Simulation summary

Within PET-OMat-S (machine-learned potential), VFeSb in P63/mmc is found to have a lowest ω_opt(Γ) (< 0 if imaginary) of -37.55 cm^-1. Within rVV10, ordered In0.75Ga0.25Se0.75S0.25 in R3m (pressurized to 1 GPa) (remark: without LO-TO splitting) is found to have a maximum zone-center phonon frequency (no LO-TO splitting) of 261 cm^-1.